a Ga dangling bond (backed by three As) near the interface of Al2O3 on In0.5Ga0.5As(110) (1.1 Å into the In0.5Ga0.5As from interface 1, the upper (110) face of In0.5Ga0.5As against Al2O3) was studied in DFT-HSE06 (remark: one site in one model; shallow levels aren't counted), where its stable charge state q for E_F anywhere in the In0.5Ga0.5As band gap equals 1 e.